{"formula": "amorphous SiO2 (4.1 OH per nm²) after chemisorption of molybdenocene dihydride (MoCp2H2) as O-MoH(C5H5)2* at O-H* sites with release of H2", "case": "reaction MoH(C5H5)2* + H2 → MoH2(C5H5)2* + H* (with that H on an atom that held the fragment, and then MoC10H12 leaves to the gas), lateral cell area: 1.45 nm²", "xc": "r2SCAN+rVV10", "remark": "not checked against measurements; an approximate top, which may be no true saddle; one patch of a glass that a learned potential made; the precursor's own reaction is doubtful; the slab has a lower form", "activation barrier (from the adsorbed state) [eV]": 1.22, "transition-state energy (relative to the separated reactants) [eV]": 1.08}